DFT results

We ran r2SCAN+rVV10 on MnGeSe4 in P2/m, no. 10 and found that its mean atomic volume is 22.1 Å³ per atom. We ran HSE06 on a S dopant on a Cl site in CdCON2H4Cl2 in P-1, no. 2 (2i site at (0.19, 0.69, 0.99)) and found that its E(+/0) - E_VBM is 0.38 eV, its donor ionization energy (+/0) is 4.87 eV, its acceptor ionization energy (0/-) is 1.63 eV and its E_CBM - E(0/-) is 3.63 eV. We ran r2SCAN on Sn at infinite dilution in La3In4Ge in I4/mcm, no. 140 (remark: it replaces Ge) and found that its dissolution enthalpy under solute-saturated conditions is -0.12 eV and its volume change of the host lattice is 8.1 Å³ per solute atom. When the (101) ErRh3Si2 surface in Imma, no. 74 (outermost layer half a layer of Rh, subsurface 2 Si) is calculated with r2SCAN, the workfunction is 4.60 eV.